First-principles data

[DFT (r2SCAN)] Sn₄Ir₂Ba₃ [No. 12]: Ba 5d partial density of states at the Fermi level per eV per Ba atom = 0.55, Ir 5d partial density of states at the Fermi level per eV per Ir atom = 0.53, Sn 5s partial density of states at the Fermi level per eV per Sn atom = 0.041, Sn 5p partial density of states at the Fermi level per eV per Sn atom = 0.40
[DFT (r2SCAN)] Ga₆AgSr [No. 123]: cell volume per atom = 20 A^3/atom
[r²SCAN+U] Sn₂NpNaI₈ [No. 10]: Np 6d orbital occupancy per atom = 1.8, Np 5f orbital occupancy per atom = 4.2, normalized first moment of the occupied Np 5f projected density of states about the VBM = -0.89 eV, Sn 5s orbital occupancy per atom = 2.0, normalized first moment of the occupied Sn 5s projected density of states about the VBM = -5.56 eV, Sn 5p orbital occupancy per atom = 1.6
[DFT (r2SCAN)] NiLa₂Ca [No. 63]: formation energy from the elements = -0.1 eV per atom
[DFT (r2SCAN)] WZr₃Ca₃N₈ [No. 166]: Zr 4d orbital occupancy per atom = 2.0, normalized first moment of the occupied Zr 4d projected density of states about the VBM = -3.02 eV, W 5d orbital occupancy per atom = 3.4, normalized first moment of the occupied W 5d projected density of states about the VBM = -4.07 eV, N 2p orbital occupancy per atom = 4.3, normalized first moment of the occupied N 2p projected density of states about the VBM = -2.37 eV
[r²SCAN+rVV10] C9H8ClNO3 [P-1]: nearest-neighbour bond length d(H–O) = 1.02 angstrom, nearest-neighbour bond length d(C–H) = 1.08 angstrom, nearest-neighbour bond length d(C–O) = 1.23 angstrom, nearest-neighbour bond length d(C–N) = 1.28 angstrom, first-neighbor distance r(C–C) = 1.38 angstrom, nearest-neighbour bond length d(O–N) = 1.38 angstrom
[r²SCAN+rVV10] AlKRb₂P₂ [No. 72]: formation energy from the elements = -0.6 eV per atom
[DFT (r2SCAN)] ScCoIr [Imma]: average imaginary part of the interband relative permittivity (800–2500 nm) = 46
[DFT (r2SCAN)] FeZn₄Se₅ [No. 160]: cell volume per atom = 23 A^3/atom
[DFT (r2SCAN)] SnPd₅Zr [No. 123]: Zr 4d orbital occupancy per atom = 2.7, centre of gravity of the occupied Zr 4d states with respect to the Fermi energy = -3.70 eV, Pd 4d orbital occupancy per atom = 9.3, centre of gravity of the occupied Pd 4d states with respect to the Fermi energy = -3.71 eV, Sn 5s orbital occupancy per atom = 1.4, centre of gravity of the occupied Sn 5s states with respect to the Fermi energy = -8.42 eV
[DFT (r2SCAN)] InNi₂Mg [No. 123]: spectral position of the reflectivity minimum = 480 nm, reflectance at the local minimum of the reflection spectrum = 35 %
[r²SCAN+U] Fe₃Li₂SbO₈ [No. 186]: valence-band hole effective mass within the ab plane = 1.6 m_e, m*_h,∥c = 32 m_e